Simulation summary

We ran DFT-r2SCAN on GaAlGeO5 (Cc, monoclinic) and found that its net magnetic moment μ is 0.0 μB per atom.

When lithium zirconium nitride (P-3m1, trigonal) is calculated with DFT-HSE06, the mean atomic volume is 10 Å³ per atom.

When Cs2TeS2 (Cmc21, orthorhombic) is calculated with DD-RSH-CAM with spin-orbit coupling, the calculated DD-RSH-CAM minimum direct gap minus fundamental gap is 0.03 eV.

When sulvanite-type copper tantalum selenide (P-43m, cubic) is calculated with the Bethe-Salpeter equation (on r²SCAN's bands), the BSE binding energy of the lowest singlet exciton is 0.305 eV, the energy of the first non-dark singlet exciton relative to the lowest singlet is 24 meV and the E(S_1) − E(T_1) is 123.6 meV.

When NaSrAsTe3 (P1) is calculated with r²SCAN+rVV10, the net magnetic moment μ is 0.0 μB per atom.

We ran r²SCAN+rVV10 on MoO3·H2O (Cmcm, orthorhombic) and found that its crystal density is 3.59 g cm⁻³ and its cohesive energy E_c is 4.78 eV atom⁻¹. In the lab, H2MoO4 (phase not stated) shows a density of 3.112 g/cm³.

We ran phonons alone in PBEsol, at 300 K on Ag6CdSb (Pmm2, orthorhombic) and found that its electron MFP at 300 K is 13.9 nm.

We ran DFT-r2SCAN on NaSnP (P63mc, hexagonal) and found that its electronic part of the relative permittivity (ε_el) is 8.89, its min. optical phonon freq. is -14 1/cm and its wavenumber of the highest vibrational mode at the Brillouin zone center with TO–LO splitting is 325 1/cm.

When double perovskite cesium sodium scandium chloride (Fm-3m, cubic) is calculated with DFT-HSE06, the calculated E_g^dir is 5.55 eV.

We ran DFT-PBEsol on Mg2PdPt4Zn3 (Pmmm, orthorhombic) and found that its crystal density is 13.03 g cm⁻³ and its total density of states (TDOS) at E_F is 0.20 per eV per atom.

We ran DFT-r2SCAN on LiNi2Al (Fm-3m, cubic) and found that its ρ(300 K) is 6 μΩ-cm.

When LuBi(PO4)2 (P3221) is calculated with DFT-r2SCAN, the net magnetic moment μ is 0.0 μB per atom.